short-circuited RhAl(110)/wurtzite GaN(0001)/RhAl(110) capacitor, 8 cation planes thick, CsCl-type RhAl strained to fit the film, abrupt single-domain model by PBEsol on r2SCAN+rVV10 geometries (remark: the same calculation in HSE06 missed its lab check; the electrode is strained by up to 7.4%; in GaN, electron barriers came out too high and hole barriers too low) => φ$_{Bn}$ at the interface where P points from the electrode into the film 0.36 eV, electron barrier height for polarization directed toward the interface 1.04 eV, hole Schottky barrier height with polarization pointing away from the interface 1.54 eV, E$_F$ − E$_V$ at the interface that the polarisation points towards 0.86 eV
vacancy–substitutional complex V_Se–Mn_Mo in a freestanding 2H-MoSe$_2$ sheet by HSE06 (remark: may be a broken-symmetry spin state; such sites, shapes and spins missed their lab check) => total magnetic moment (spin only) in charge state +1 2 μB, total magnetic moment (spin only) in charge state -1 2 μB, total magnetic moment (spin only) in charge state -2 3 μB
reaction Ru(C2H5)Cp(CO)2* → RuCp(CO)2* + C2H5* on Ru(0001) precovered with 10.1 O per nm², 1.59 nm² cell by harmonic transition-state theory on optB88-vdW//rev-vdW-DF2 (remark: the same calculation in rev-vdW-DF2 missed its lab check on clean surfaces' barriers; any barrier to entering the layer is left out; may be too fast, as any rise to the separated fragments isn't counted) => common logarithm of the reaction probability per surface collision from the gas phase at 300 °C, layer blocking not included -1.6
an O vacancy with added 2 F near the interface of amorphous HfO2 on amorphous InGaZn4O7, 1.8 Å into the amorphous HfO2 from interface 1 by r2SCAN (remark: one site in one model; the defect moves or rebonds away from this site; a lower structure may be missing; not checked against measurements) => E$_{bind}$(2 F) referenced to free atoms, positive for binding, at E$_F$ = E$_V$ of a-InGaZn$_4$O$_7$ 5.35 eV, E$_B$ (positive = exothermic binding) from 2 atomic F, midgap E$_F$ in a-InGaZn$_4$O$_7$ 6.67 eV, total detachment energy of 2 F to free atoms, Fermi level at the conduction band edge of amorphous InGaZn$_4$O$_7$ 8.00 eV
wurtzite ZnO with Be on 50% of the cation sites, stress-free, one quasi-random Zn24Be24O48 cell by HSE06 (remark: not checked against measurements; functionals disagree widely) => thickness coupling coefficient kt² 0.1 %
hexagonal close-packed titanium, F hopping between interstitial positions, path: the lowest for long-range travel by RPBE (remark: the same calculation in PBEsol missed its lab check) => lowest principal value of the elastic dipole difference, saddle point minus orientation-averaged ground state (positive = expansive) 2.7 eV, second-largest eigenvalue of the migration dipole tensor P$_{sad}$ − ⟨P$_{gs}$⟩, ground state averaged over its orientations, positive sign for dilation 4.0 eV, ΔP$_{max}$, largest principal elastic dipole of the transition state after subtracting the orientation-averaged ground-state dipole (positive for dilatation of the crystal) 4.1 eV
a regular Al-O bond near the interface of amorphous Al2O3 on amorphous In3GaZn2O8, 2.8 Å into the amorphous Al2O3 from interface 2, total charge 0, reaction: Al-O + H2 → Al-H + H-O by r2SCAN + transition-state theory with a kT/h prefactor (remark: one path at one site in one model; not checked against measurements) => log10 of the zero-point-energy-corrected forward reaction frequency in Hz (s⁻¹) at 125 °C 5.1, log10 of the zero-point-energy-corrected forward reaction frequency in Hz (s⁻¹) at 400 °C 8.5
a (110) superlattice of rock-salt MgO and CaO, 2 and 2 cation planes in turn, stress-free, space group Pmmn, pseudocubic axes a ≤ b by PBEsol on r2SCAN+rVV10 geometries (remark: not checked against measurements) => mean Born effective charge Z*$_{aa}$ of O -2.19 e, average Z*$_{bb}$(O) -2.19 e, average c-axis Born charge of oxygen -2.23 e